(100)-oriented HgZnSn2Sb4 surface [No. 82]; r2SCAN+rVV10; surface energy: 0.52 J/m²
FeAl3 (iron trialuminide) [No. 136], (221) surface, spin-restricted; DFT (r2SCAN) (remark: may be polar); surface energy: 2.01 J/m²
(0001)-oriented Lu6UO12 surface [No. 148]; DFT (r2SCAN); surface energy: 0.94 J/m²
(0001)-oriented PbGe(BO3)2 surface [No. 148]; DFT (r2SCAN); surface energy: 0.47 J/m²
(116)-oriented ZrInAl surface [No. 141]; r2SCAN+rVV10; surface energy: 1.52 J/m²
Ba(O2)2 (barium superoxide) [No. 15], (001) surface; r2SCAN+rVV10; surface energy: 0.43 J/m²
(010)-oriented Li2ZnF4 surface [No. 74]; DFT (r2SCAN); surface energy: 0.67 J/m²
(001)-oriented LiBaB3S6 surface [No. 9]; r2SCAN+rVV10; surface energy: 0.30 J/m²